First-principles data

Within rev-vdW-DF2, hexagonal Cd1 Sn1 Te2 (P6$_{3}$mc, #186) is found to have a formation energy of -0.17 eV/atom.

Within r²SCAN, monoclinic ordered CaCd$_{0.5}$Zn$_{0.5}$SeS (Pm, #6) (superlattice with a 2 + 2 repeat) is found to have a volume of 28.3 Å³/atom.

trigonal ordered Ga$_{0.5}$Al$_{0.25}$In$_{0.25}$Se$_{0.5}$S$_{0.5}$ (P3m1, #156) (superlattice with a 1 + 1 repeat) was studied in HSE06+D3, where its volume equals 24.8 Å³/atom.

orthorhombic C2 Co1 Sc1 (Amm2, #38) was studied in r²SCAN, where its density of states within about 0.4 eV of the Fermi level equals 0.402 states/eV per atom, its shear modulus (Hill average) equals 104.1 GPa, its Young's modulus (Hill average) equals 264.7 GPa, its Poisson's ratio (Hill average) equals 0.272, its longitudinal speed of sound in a polycrystal equals 8.078 km/s and its transverse speed of sound in a polycrystal equals 4.519 km/s.

rhombohedral ordered Hg$_{0.5}$Cd$_{0.5}$S$_{0.5}$Te$_{0.5}$ (R3m, #160) was studied in LDA, where its formation energy equals -0.30 eV/atom.

Within HSE, Pd2AlGa (P4/mmm) (2 + 2 superlattice) is found to have a volume of 14.4 Å³/atom.

Within r²SCAN, tetragonal Co2 Ge1 Hf1 Si1 (I4mm, #107) (superlattice with a 1 + 1 repeat) is found to have a density of states within about 0.4 eV of the Fermi level of 0.529 states/eV per atom.

Mg4RhNi2Ag (R-3m) was studied in r²SCAN, where its density equals 5.911 g/cm³, its mean distance to the nearest neighbour equals 2.630 Å, its lattice constant a equals 4.385 Å, its lattice constant c equals 21.53 Å and its mean distance from Ni to its 14 nearest neighbours equals 2.866 Å.

Within revTPSS, RbScSeS (Pm) (1 + 1 superlattice) is found to have an electron effective mass of 0.73 m_e.

monoclinic As1 P1 Te4 Y6 (P2$_{1}$/m, #11) (superlattice with a 2 + 2 repeat) was studied in MACE-MPA-0 (machine-learned potential), where its volume equals 27.3 Å³/atom.

rhombohedral Cd1 O1 Sc2 (R-3m, #166) was studied in SevenNet-l3i5 (machine-learned potential) (remark: doubtful: it relaxed to a cell whose proportions differ from the given one's by over 8%), where its volume equals 16.7 Å³/atom.

Within LAK, tetragonal Ag1 Au1 Li4 Sb2 (P-4m2, #115) (superlattice with a 1 + 1 repeat) (remark: doubtful: it includes the strain energy of another functional's geometry) is found to have a formation energy of -0.44 eV/atom.

Within HSE, cubic strontium fluoride (Fm-3m, #225) is found to have a calculated band gap of 8.96 eV.

LaYTa2O8 (Cm) (1 + 1 superlattice) was studied in SevenNet-l3i5 (machine-learned potential), where its volume equals 13.8 Å³/atom.

Within r²SCAN, monoclinic La1 Lu1 O8 V2 (P2/c, #13) (superlattice with a 2 + 2 repeat) is found to have a mean distance from La to its 8 nearest neighbours of 2.488 Å and a mean distance from Lu to its 8 nearest neighbours of 2.360 Å.

tetragonal O4 Sn1 Zr1 (P-42$_{1}$m, #113) (superlattice with a 2 + 2 repeat) was studied in HSE, where its hole mass (harmonic mean over directions) equals 1.680 m_e.